compound, symmetry, case, method, remark, surface energy [J/m²]
SiNb2N3, "P-3m1, no. 164", "(10-10) face, 7.4 Å film", DFT (PBE), -, 1.23
alpha′-gallium(III) sulfide, "Cc, no. 9", "(010) face, 12.8 Å film", DFT-LDA, doubtful: it includes the strain energy of another functional's geometry, 0.64
KNi2Se2, "I4/mmm, no. 139", "(100) face, 3.9 Å film", DFT (PBEsol), -, 0.40
AlTaO4, P2/c, "(001) surface, 4.9 Å film", DFT-LDA, doubtful: it includes the strain energy of another functional's geometry, 1.69
TiNbN2, "P-6m2, no. 187", "(11-20) face, 8.8 Å film", DFT (PBE), "doubtful: the run may have ended in a false, metastable or unconverged electronic or spin state", 2.51
ScInO3, "R-3, no. 148", "(0001) face, 4.8 Å film", DFT (PBE), -, 1.11
InAlO3, C2/m, "(100) surface, 6.3 Å film", DFT (PBEsol), -, 0.47
PtNiAl2, "Pmmm, no. 47", "(110) face, 4.2 Å film", DFT (PBEsol), doubtful: it includes the strain energy of another functional's geometry, 1.76